Compound & Space group & System & Theory & Result & expt. \\
\hline
Pd2SeI2 & I41/amd & - & r2SCAN meta-GGA & calculated E$_{gap}$ 0.71 eV & - \\
(011)-oriented molybdenum trioxide surface & Pc & - & r2SCAN meta-GGA & specific surface energy 0.50 J/m² & - \\
(01$\bar{1}$1)-oriented BiCa$_{3}$Te$_{2}$ surface & P$\bar{3}$m1 & - & r2SCAN+rVV10 & specific surface energy 0.51 J/m² & - \\
Ga$_{2}$GeTe$_{2}$ & R3m & temperature: 600, bands: hse06, carriers: electrons, doping: 19 & strained cells' stresses (r2SCAN+rVV10) & longitudinal (P-wave) modulus fed into AMSET 56 GPa & - \\
Ge$_{2}$PbSnTe$_{4}$ & R3m & temperature: 600, bands: hse06, carriers: holes, doping: 19 & AMSET without the carriers' screening of phonons (r2SCAN's bands fitted to HSE06's, with spin-orbit coupling) & Fröhlich scattering rate for holes in the pristine material at 600 K 73.1 per ps; AMSET-predicted Seebeck coefficient α at n$_{h}$ = 10¹⁹ cm⁻³ and T = 600 K 354 uV/K & - \\
Nb2CN & R-3m & - & r2SCAN meta-GGA & modulus of rigidity (G) 175 GPa; modulus of elasticity in tension 440 GPa & - \\
COs$_{2}$Sc & Immm & - & rev-vdW-DF2 & theoretical density 12.65 g/cm3; electronic density of states at the Fermi level N(E$_{F}$) 0.593 per eV per atom & - \\
ordered Mg$_{0.5}$Zn$_{0.5}$Se$_{0.5}$S$_{0.5}$ & P3m1 & - & r2SCAN meta-GGA & max. principal κ$_{L}$ (300 K, BTE, r2SCAN) 18.91 W/mK & - \\
uranium diboride & P6/mmm & - & r2SCAN meta-GGA & direction-averaged CLTE at 300 K (full QHA with r2SCAN) 5.3 10⁻⁶/K; fraction of the positive contribution to thermal expansion canceled by modes with negative Grüneisen parameters at 300 K (r2SCAN) 0.00 % & - \\
cinnabar-type HgSe & P3121 & - & HSEsol & calculated E$_{gap}$ 1.32 eV & HgSe (F-43m): band gap 0.0 eV (zero-gap material) \\
BeCu$_{2}$Se$_{4}$Si & I$\bar{4}$2m & temperature: 300 & Boltzmann equation in PET-MAD, on a structure that the potential relaxed and DFT didn't & directionally averaged lattice contribution to the thermal conductivity at 300 K (MLFF + BTE) 8.27 W/mK; κ$_{L}$ along the highest-κ$_{L}$ direction (BTE, MLIP, 300 K) 8.87 W/mK; lowest directional lattice thermal conductivity at 300 K from the Boltzmann transport equation with a machine-learning interatomic potential 7.06 W/mK; max/min LTC anisotropy at 300 K (MLIP-BTE) 1.26; average isotopically pure lattice thermal conductivity at 300 K (BTE, machine-learning potential) 8.41 W/mK; average phonon linewidth-to-frequency ratio at 300 K from the Boltzmann transport equation with a machine-learned interatomic potential 1.45 % & - \\
Ge$_{3}$P$_{4}$ & P$\bar{4}$3m & - & HSE06 hybrid DFT & net magnetic moment μ 0.00 Bohr magnetons per atom & - \\
(001)-oriented GaNi$_{4}$O$_{8}$ surface & I$\bar{4}$m2 & - & r2SCAN meta-GGA & specific surface energy 0.44 J/m² & - \\
Ca$_{5}$RhSm$_{2}$ & R$\bar{3}$m & - & r2SCAN meta-GGA & formation energy from the elements -0.20 eV per atom & - \\
(110)-oriented AsAu$_{2}$SbTe$_{2}$ surface & P2$_{1}$/c & - & r2SCAN+rVV10 & ionization energy 4.92 eV & - \\
N$_{2}$ScTi & C2/m & - & r2SCAN meta-GGA & modulus of rigidity (G) 190 GPa; modulus of elasticity in tension 456 GPa & - \\